Calculated properties

At the r²SCAN level, a (121)-oriented ZrTaN3 surface (space group Pnma) shows a surface energy γ of 1.71 J m-2. According to r²SCAN, a (210)-oriented V5Rh3 surface (space group P-4m2) has a surface energy γ of 2.63 J m-2. According to r2SCAN+rVV10, a (110)-oriented Sr2Sb surface (space group I4/mmm) has a surface energy γ of 0.54 J m-2. At the r²SCAN level, a (01-15)-oriented Ba3Sb2O8 surface (space group R-3m) shows a surface energy γ of 0.61 J m-2. At the r²SCAN level, a (110)-oriented Ag2MnCO2F6 surface (space group C2/m) (remark: may be polar) shows a surface energy γ of 0.46 J m-2. According to r²SCAN, a (131)-oriented Ti3BeO surface (space group Cmcm) has a surface energy γ of 2.24 J m-2. At the r²SCAN level, a (01-11)-oriented ZrTi3Mn6Co2 surface (space group P3m1) shows a surface energy γ of 2.16 J m-2. According to r2SCAN+rVV10, a (11-24)-oriented surface of GaSe (gallium(II) selenide) (space group P-6m2) has a surface energy γ of 0.79 J m-2.